Calculated properties

With Hartree-Fock, we obtain for LiAgGa2Te4 (I-4) (remark: without LO-TO splitting) a maximum zone-center phonon frequency (no LO-TO splitting) of 260 1/cm. With DFT-r2SCAN, we obtain for Ru2AuAl3 (P4/mmm) (on the lattice of Ru2CuAl3) (remark: doubtful) an electron-phonon coupling constant λ of 0.155. With DFT-r2SCAN, we obtain for Ta3Mn (Cmmm) (remark: without LO-TO splitting) a maximum zone-center phonon frequency (no LO-TO splitting) of 252 1/cm. With DFT-PBEsol, we obtain for Li2PtH6 (Fm-3m) (remark: without LO-TO splitting) a maximum zone-center phonon frequency (no LO-TO splitting) of 2138 1/cm. With DFT-HSE06, we obtain for HfV3 (Fm-3m) a calculated bandgap of 0.00 eV. Calculations on GeSnS3Se (Pm) with evGW@r2SCAN yield a calculated bandgap of 1.55 eV. Calculations on GaAsSSe3 (P1) with DFT (LDA) (remark: doubtful: it relaxed to a cell whose proportions differ from the given one's by over 8%) yield an average volume per atom of 23.9 A^3/atom. Calculations on LuLaN2 (R-3m) with SevenNet-l3i5 (machine-learned potential) yield a Voigt–Reuss–Hill shear modulus of 75.71 GPa, a modulus of elasticity (Hill average) of 192.8 GPa, an elastic stiffness constant C11 of 241.0 GPa, an elastic stiffness constant C12 of 83.65 GPa, an elastic stiffness constant C13 of 85.74 GPa and an elastic stiffness constant C33 of 287.3 GPa. Calculations on NbAg3 (P4/nmm) with DFT-HSE06 yield an average volume per atom of 18.0 A^3/atom. With DFT-r2SCAN, we obtain for Na2O (Pnma) a calculated bandgap of 2.75 eV. With DFT-PBEsol, we obtain for HfNiBi (F-43m) (+3% biaxial strain in the (110) plane) a wavenumber of the lowest-lying optical phonon at the Brillouin zone centre (negative if imaginary) of 117.1 1/cm. Calculations on In4GaPAs4 (Imm2) (-2.4% uniaxial strain along [010]) with PET-OMat-S (machine-learned potential) yield a wavenumber of the lowest-lying optical phonon at the Brillouin zone centre (negative if imaginary) of 43.62 1/cm.